Simulation summary

HSE gives CdGe2Cl6 (space group C2/m) a computed direct gap Eg,dir of 4.157 eV.
HSE gives thallium astatide (space group Fm-3m, #225) a computed direct gap Eg,dir of 2.292 eV.
MVS gives MgPd2Al (space group Fm-3m) a DOS within ~0.2 eV of EF of 0.358 states/eV per atom and an avg. Fermi velocity vF of 9.749 10⁵ m/s.
HSE06+BSE gives Y2ZnGeN4 (space group I-4, #82) a 589 nm refractive index with excitonic contributions included of 2.613.
GGA-PBEsol gives In3Ga3P4Sb2 (space group P3m1, #156) a computed band gap of 0.00 eV.
r²SCAN+rVV10 predicts that PbSnSSe (space group R3m, #160) (remark: doubtful: the gap is so narrow that the bands may be crossed or inverted) has a computed direct gap Eg,dir of 0.109 eV.
HSE predicts that AgBS2 (space group C2/m, #12) (lattice fixed to that of AgBSe2) has a DOS within ~0.2 eV of EF of 0.306 states/eV per atom.
r²SCAN predicts that ordered Hg0.5Zn0.5Se0.5S0.5 (space group Cc, #9) ([010] axis strained uniaxially by -2.4%) has a computed band gap of 0.71 eV.